We ran PBE on a neutral V vacancy (8-fold site) in TaNbV2O10 [Pm] (28-atom cell, from the pure elements) (remark: doubtful) and found that its E_f is 9.53 eV.
We ran PET-OMAD-S (machine-learned potential) on a V_{Hf}^0 center in ScHfSi [#194] (relative to the pure elements, supercell of 36 atoms) and found that its E_f is 0.45 eV.
When a neutral Si vacancy (site 3 of 3) in open-framework Si (Si24) [Cmcm] (60-atom cell, from the pure elements) is calculated with PBEsol, the E_f is 3.24 eV.
When a V_{Zn}^0 center (site 4 of 4) in ordered Hg0.2Zn0.8Te [#8] (relative to the pure elements, supercell of 30 atoms) is calculated with PBE (remark: doubtful), the E_f is 2.17 eV.
We ran MACE-MPA-0 (machine-learned potential) on a V_{C}^0 center in TiNbCN [#160] (relative to the pure elements, supercell of 28 atoms) and found that its E_f is 0.80 eV.
When a neutral Tl interstitial in rock-salt TlBr [Fm-3m] (32-atom cell, Br-rich) is calculated with LDA (remark: doubtful: it includes the strain energy of another functional's geometry), the E_f is 2.71 eV.
When a V_{Zn}^0 center (site 1 of 3) in ordered Cd0.25Zn0.75O [#156] (relative to the pure elements, supercell of 32 atoms) is calculated with PBE (remark: doubtful: it includes the strain energy of another functional's geometry), the E_f is 5.20 eV.
We ran r2SCAN+SOC on a N_{i}^0 center in HfZrCN [#123] (relative to the pure elements, supercell of 32 atoms) (remark: doubtful: it includes the strain energy of another functional's geometry) and found that its E_f is 2.92 eV.
We ran r²SCAN on a neutral P vacancy (site 6 of 6) in TaNbP2 [Cm] (36-atom cell, from the pure elements) and found that its E_f is 4.41 eV.
We ran PET-OMAD-S (machine-learned potential) on a Hf_{Re}^0 center in HfReSi [#157] (relative to the pure elements, supercell of 27 atoms) and found that its E_f is 1.26 eV.
When a neutral Te-on-Sb antisite in Sb2Se2Te [R-3m] (under +1% of biaxial strain in the (0001) plane (on the ordered crystal's own axes), 35-atom cell, from the pure elements) is calculated with PBE+D3(BJ), the E_f is 1.07 eV.
When a V_{Pb}^0 center in ordered Sr0.25Ca0.75Pb3 [#229] (relative to the pure elements, supercell of 32 atoms) is calculated with PBE+D3(BJ) (remark: doubtful: it includes the strain energy of another functional's geometry), the E_f is 1.29 eV.
We ran r2SCAN+rVV10 on a Bi_{S}^0 center in beta-KBiS2 (relative to the pure elements, supercell of 28 atoms) (remark: doubtful: it includes the strain energy of another functional's geometry) and found that its E_f is 3.12 eV.
We ran r²SCAN on a V_{Nb}^0 center (next to 1 C and 5 N) in Nb5CN4 [#87] (relative to the pure elements, supercell of 30 atoms) (remark: doubtful: it includes the strain energy of another functional's geometry) and found that its E_f is 0.80 eV.
When a V_{N}^0 center in AlBN2 [#115] (relative to the pure elements, supercell of 32 atoms) is calculated with MACE-MPA-0 (machine-learned potential), the E_f is 4.04 eV.
We ran MACE-MPA-0 (machine-learned potential) on a Sb_{P}^0 center in ordered InP0.5Sb0.5 [#160] (relative to the pure elements, supercell of 28 atoms) and found that its E_f is 0.03 eV.
When a Ge_{Te}^0 center in rhombohedral GeTe (-1.6% biaxial (0001) strain, 32-atom supercell, Te-rich conditions) is calculated with PET-OMAD-S (machine-learned potential), the E_f is 1.24 eV.
When a V_{Bi}^0 center in half-Heusler LiMgBi (relative to the pure elements, supercell of 24 atoms) is calculated with AM05, the E_f is 2.70 eV.
We ran PBEsol on a Sb_{As}^0 center in Na2Zn2AsSb [#99] (relative to the pure elements, supercell of 24 atoms) and found that its E_f is 0.30 eV.
We ran PBEsol on a V_{Ni}^0 center in CoNiSi4 [#166] (relative to the pure elements, supercell of 24 atoms) and found that its E_f is 2.84 eV.
We ran LDA on a neutral O interstitial in MgZn2O3 [P21] (24-atom cell, from the pure elements) and found that its E_f is 1.16 eV.
When a V_{Zr}^0 center in ZrTi2N3 [#164] (relative to the pure elements, supercell of 24 atoms) is calculated with optB88-vdW (remark: doubtful: it includes the strain energy of another functional's geometry), the E_f is 2.50 eV.
We ran LDA on a V_{Cu}^0 center in CuAl7 [#12] (32-atom cell, Al-rich growth conditions) (remark: doubtful: it includes the strain energy of another functional's geometry) and found that its E_f is 0.67 eV.
When a V_{Te}^0 center (site 3 of 4) in WMo3S4Te4 [#156] (relative to the pure elements, supercell of 36 atoms) is calculated with rVV10, the E_f is 1.53 eV.